{"formula": "α-Ta₅Si₃", "case": "r2SCAN-relaxed structure", "xc": "HSE06 + Boltzmann transport with a constant mean free path", "remark": "the same calculation in r2SCAN missed its lab check", "nH(295 K) from the magnitude of the mean Hall coefficient [×10²² cm⁻³]": 1.36, "Hall mobility μH at 295 K per nanometer of mean free path [cm2/V·s]": 2.65}
{"formula": "CrB-type WB", "case": "DFT-r2SCAN optimised structure, c0 < a0 < b0", "xc": "r2SCAN + Boltzmann transport with a constant mean free path", "remark": "this method missed its lab check", "nH(295 K) from the magnitude of the mean Hall coefficient [×10²² cm⁻³]": 7.37, "Hall mobility μH at 295 K per nanometer of mean free path [cm2/V·s]": 1.18}
{"formula": "Ca3Al2Ge2", "sg": "Immm", "case": "r2SCAN structure, axes a < b < c", "xc": "r2SCAN + Boltzmann transport with a constant mean free path", "remark": "this method missed its lab check; so anisotropic that a polycrystal's value can lie far from the mean", "nH(295 K) from the magnitude of the mean Hall coefficient [×10²² cm⁻³]": 2.56, "Hall mobility μH at 295 K per nanometer of mean free path [cm2/V·s]": 0.639}
{"formula": "TiGeSb", "sg": "P4/nmm", "case": "r2SCAN-relaxed structure", "xc": "r2SCAN + Boltzmann transport with a constant mean free path", "remark": "this method missed its lab check; so anisotropic that a polycrystal's value can lie far from the mean", "nH(295 K) from the magnitude of the mean Hall coefficient [×10²² cm⁻³]": 1.94, "Hall mobility μH at 295 K per nanometer of mean free path [cm2/V·s]": 1.91}
{"formula": "ZrLa₃Sb₅", "sg": "P6₃/mcm", "case": "r2SCAN-relaxed structure", "xc": "HSE06 + Boltzmann transport with a constant mean free path", "remark": "the same calculation in r2SCAN missed its lab check; without dispersion, so weakly bound layers or chains may lie too far apart; may not be converged; so anisotropic that a polycrystal's value can lie far from the mean", "nH(295 K) from the magnitude of the mean Hall coefficient [×10²² cm⁻³]": 1.06, "Hall mobility μH at 295 K per nanometer of mean free path [cm2/V·s]": 1.69}
{"formula": "NiTaTe₂", "sg": "Pmna", "case": "r2SCAN-relaxed structure, c < b < a", "xc": "r2SCAN + Boltzmann transport with a constant mean free path", "remark": "this method missed its lab check; without dispersion, so weakly bound layers or chains may lie too far apart; the bands' parts of the mean Hall coefficient nearly cancel, so unequal scattering could change even its sign; so anisotropic that a polycrystal's value can lie far from the mean", "nH(295 K) from the magnitude of the mean Hall coefficient [×10²² cm⁻³]": 1.35, "Hall mobility μH at 295 K per nanometer of mean free path [cm2/V·s]": 1.23}
{"formula": "A15 GaMo₃", "case": "r2SCAN-relaxed structure", "xc": "r2SCAN + spin-orbit coupling + Boltzmann transport with a constant mean free path", "remark": "the same calculation in r2SCAN missed its lab check", "nH(295 K) from the magnitude of the mean Hall coefficient [×10²² cm⁻³]": 2.82, "Hall mobility μH at 295 K per nanometer of mean free path [cm2/V·s]": 1.66}
{"formula": "Sn₂Li₅", "sg": "R3̄m", "case": "r2SCAN-relaxed structure", "xc": "r2SCAN + Boltzmann transport with a constant mean free path", "remark": "this method missed its lab check", "nH(295 K) from the magnitude of the mean Hall coefficient [×10²² cm⁻³]": 2.32, "Hall mobility μH at 295 K per nanometer of mean free path [cm2/V·s]": 1.08}